First-principles data

Ca2Cl3F (space group Pmn21, orthorhombic) by r²SCAN (remark: doubtful: the cell and its end members may not have kept one structure) → CaF2–CaCl2 mixing energy (Pnma endmembers as reference) 19.44 meV per atom
Ca4ClF7 (space group Pm, monoclinic) by WC (remark: doubtful: the cell and its end members may not have kept one structure) → CaF2–CaCl2 mixing energy (Pnma endmembers as reference) 71.46 meV per atom